We ran r2SCAN meta-GGA on the (101) CdFrP surface (P4/nmm) (8.0 Å film) and found that its surface energy is 0.41 J/m^2.

When the (110) surface of TiV2Ru (F-43m) (4.2 Å film) is calculated with PET-OMAD-S (machine-learned potential), the surface energy is 2.42 J/m^2.

We ran optB88-vdW on the (10-10) Rh5Cr surface (P-62m) (12.0 Å film) (remark: doubtful: it includes the strain energy of another functional's geometry) and found that its surface energy is 2.88 J/m^2.

We ran HSE06 hybrid DFT on the (100) Ni12Co5Fe surface (Cmmm) (10.4 Å film) (remark: doubtful: it includes the strain energy of another functional's geometry) and found that its surface energy is 1.83 J/m^2.

When the (11-20) CsGeBiBr6 surface (P312) (7.3 Å film) is calculated with WC (remark: doubtful: it includes the strain energy of another functional's geometry), the surface energy is 0.12 J/m^2.

We ran WC on the (11-20) ordered Na0.5Li0.5O surface (P6_3/mmc) (8.2 Å film) (remark: doubtful: it includes the strain energy of another functional's geometry) and found that its surface energy is 0.85 J/m^2.

We ran BEEF-vdW on the (10-10) NiPtCo2Fe2 surface (P-3m1) (3.5 Å film) (remark: doubtful: it includes the strain energy of another functional's geometry) and found that its surface energy is 2.04 J/m^2.

When the (001) ordered In0.8Ga0.2Te surface (Immm) (10.8 Å film) is calculated with HSE06 hybrid DFT (remark: doubtful: it includes the strain energy of another functional's geometry), the surface energy is 0.29 J/m^2.

When the (100) Ga2Ta4N surface (Pbam) (10.8 Å film) is calculated with SevenNet-l3i5 (machine-learned potential), the surface energy is 2.27 J/m^2.

We ran PBEsol+D3(BJ) on the (11-20) BeLiAs surface (P6_3mc) (9.6 Å film) (remark: doubtful: it includes the strain energy of another functional's geometry) and found that its surface energy is 1.49 J/m^2.

We ran r2SCAN meta-GGA on the (11-20) surface of Sc2AsSe (R-3m) (3.8 Å film) and found that its surface energy is 1.08 J/m^2.

When the (11-20) ZnAuLaAs2 surface (P3m1) (4.3 Å film) is calculated with vdW-DF2 (remark: doubtful: it includes the strain energy of another functional's geometry), the surface energy is 0.55 J/m^2.

We ran r2SCAN meta-GGA on the (100) SnPtS surface (Pca2_1) (12.2 Å film) and found that its surface energy is 1.13 J/m^2.

When the (110) AlCoIrHf surface (F-43m) (8.7 Å film) is calculated with r2SCAN meta-GGA (remark: doubtful: it includes the strain energy of another functional's geometry), the surface energy is 2.32 J/m^2.

We ran MACE-MPA-0 (machine-learned potential) on a (100) slab of aluminum arsenate (AlAsO4) (Cmmm) (15.0 Å film) and found that its surface energy is 1.78 J/m^2.

We ran HSE06 hybrid DFT on the (10-10) surface of Co2Pd (P-62m) (7.8 Å film) (remark: doubtful: it includes the strain energy of another functional's geometry) and found that its surface energy is 1.34 J/m^2.